InGaTe (P3m1) (-2% uniaxial strain along [0001]) was studied in r²SCAN, where its strain averaged over the two transverse directions equals 1.081 %.